Simulation summary

[PBEsol+DMFT] Al2Ti in I41/amd, no. 141, -1.5% equibiaxial strain in (001): largest lasting magnetic moment of any d shell in the paramagnetic regime = 0.082 Bohr magnetons, largest unscreened (instantaneous) d-shell local moment = 1.652 Bohr magnetons, quasi-particle mass in units of the bare band mass = 1.141
[hybrid DFT (HSE06)] AlGaP2Te4Se4 in P1, +0.5% uniaxial strain along [100]: electron band mass = 0.61 m_0
[PET-OMat-S+D3(BJ) (machine-learned potential)] Li2TeCl6 in P-31m, P-31m order with 33% unlike pairs: formation energy per atom = -1.08 eV per atom
[rVV10] C8H12Cl4N4O2V2 in P-1, no. 2, under an applied pressure of 0.5 GPa: largest single-site spin moment (m_max) = 0.673 Bohr magnetons
[DFT (PBEsol)] Cr3Ti2Zr2N7 in R3m, no. 160: formation energy per atom = -1.27 eV per atom
[DFT (PBEsol)] Nb2Hf2B3 in C2/m, no. 12: volume = 14.4 Å³/atom
[B1WC] Pb3S2Te in P-3m1, no. 164, P-3m1 atomic arrangement with 17% mixed pairs: calculated band gap = 0.93 eV
[DFT-LDA] GaNi2Co in P4/mmm, no. 123: total magnetic moment per atom = 0.47 μ_B/atom
[hybrid DFT (HSE06)] URb2F6 in P-62m, no. 189: total magnetic moment per atom = 0.22 μ_B/atom
[DFT (PBEsol)] Fe3W2As in P63/mmc, no. 194: DOS within ~0.4 eV of E_F = 1.181 states/eV per atom, spin polarisation in the vicinity of the Fermi level = -35.07 %, largest single-site spin moment (m_max) = 1.112 Bohr magnetons, magnetocrystalline anisotropy energy (MAE, easy axis positive) = -0.536 meV atom⁻¹, MCA energy density (+ easy axis, − easy plane) = -6.980 MJ/m³, orbital magnetic moment μ_L of the most magnetic species = 0.069 Bohr magnetons
[DFT (r2SCAN)] HfFe2In in P4/mmm (remark: doubtful): formation energy per atom = 0.05 eV per atom
[DFT (PBEsol)] Al4NiMn3 in C2/m, no. 12: formation energy per atom = -0.33 eV per atom